Computed values

Formula; Space group; System; Method; Remark; Result; measured
IrLi2KH6; P-3m1, trigonal; -; r2SCAN meta-GGA; -; CBM effective mass 0.57 m_e; -
Ni6Fe6CoMn3; I4mm, tetragonal; +1.5% uniaxial strain along [001]; HSE06 hybrid DFT; -; "D(E) averaged from about 0.4 eV below to about 0.4 eV above EF 0.281 states/eV per atom; spin polarisation near the Fermi level -34.96 %; highest spin moment of any atom 3.797 μB"; -
Zn2Ni4RuCoC2; I4/mmm, tetragonal; -; DFT (PBEsol); -; "elastic stiffness coefficient c33 503.9 GPa; elastic stiffness coefficient c44 87.61 GPa; Poisson's ratio (Hill) 0.312; aggregate compressional wave velocity VP 6.548 km/s; shear sound speed (polycrystalline) 3.423 km/s; Debye temperature (elastic) 518.5 K"; -
Pt6TaSb; P4/mmm, tetragonal; -; MACE-MPA-0 (machine-learned potential); -; bulk modulus B 205 GPa; -
KMnBiCl6; P312; spins ferromagnetic; HSEsol; -; total magnetic moment per atom 0.56 μ_B/atom; -
SiH4 (silicon tetrahydride); I-43m, cubic; -; HSE06+D3; -; theoretical band gap 8.26 eV; -
TlBiS2 (thallium bismuth disulfide); R3m, rhombohedral; -; WC; -; theoretical band gap 0.37 eV; TlBiS2 (R-3m): band gap = 0.4 eV
MoRuSi; P-6m2; on the lattice of MoRuGe; DFT (PBEsol); -; "elastic stiffness coefficient c13 78.94 GPa; elastic stiffness coefficient c33 454.8 GPa; elastic stiffness coefficient c44 69.07 GPa; Poisson's ratio (Hill) 0.329; aggregate compressional wave velocity VP 6.238 km/s; shear sound speed (polycrystalline) 3.152 km/s"; -
Bi3FeRh4La2; P-4m2, tetragonal; -; N12; not the ground state; total magnetic moment per atom 0.29 μ_B/atom; -
AlZnMg6; Amm2, orthorhombic; -; r2SCAN meta-GGA; -; "D(E) averaged from about 0.4 eV below to about 0.4 eV above EF 0.361 states/eV per atom; energy relative to the ordered P4/mmm structure 0.386 meV per atom"; -
Zn2Si2P3Sb; C2, monoclinic; on the lattice of Zn2Si2P3As; r2SCAN meta-GGA; -; CBM effective mass 0.31 m_e; -
Bi2ScGa; Ama2, orthorhombic; on the lattice of GaAlBi2; DFT-LDA; -; theoretical band gap 0.39 eV; -
SnMg2S4; P-3m1, trigonal; -; DFT (PBEsol); -; bulk modulus B 53 GPa; -
Pt9RuW2; P4/mmm, tetragonal; -; PET-OMat-S (machine-learned potential); -; "elastic stiffness coefficient c44 105.0 GPa; Poisson's ratio (Hill) 0.355; aggregate compressional wave velocity VP 4.243 km/s; shear sound speed (polycrystalline) 2.009 km/s; Debye temperature (elastic) 269.8 K"; -
PbCs2Te2; Ibam, orthorhombic; +1.2% biaxial strain in the (001) plane; DFT (PBEsol); -; "strain energy 1.096 meV per atom; average in-plane stress (tensile positive) 0.300 GPa"; -
Cd4Fe5Mn; P4/mmm, tetragonal; -; DFT-LDA; -; "elastic stiffness coefficient c13 137.7 GPa; elastic stiffness coefficient c33 181.2 GPa; elastic stiffness coefficient c44 91.45 GPa; highest spin moment of any atom 2.486 μB; magnetocrystalline anisotropy energy (MAE, easy axis positive) 0.039 meV per atom; E_MCA/V (easy axis positive) 0.465 MJ/m³"; -